Simulation summary

Compound, Case, Functional, C-H distance (bond that the reaction breaks) [Å], C-H Mayer bond order (bond that the reaction breaks), O-H distance (bond that the reaction forms) [Å], O-H Mayer bond order (bond that the reaction forms)
the reactant complex of the gas-phase abstraction Pt(CH3)2(cod) + OH → Pt(cyclo[CH2CH2CHCHCH2CHCHCH])(CH3)2 + H2O, "doublet; cod: 1,5-cyclooctadiene", ωB97X-D3(BJ), 1.10, 0.92, 2.38, 0.00
the reactant complex of the gas-phase reaction CH3CH2SH + Si(O)(OSiH3)3 → CH2CH2SH + Si(OH)(OSiH3)3, "doublet; second reactant: a molecular model of a non-bridging oxygen, which is an Si-O radical; surface modeled: silica", ωB97X-D3(BJ), 1.10, 0.97, 3.07, 0.00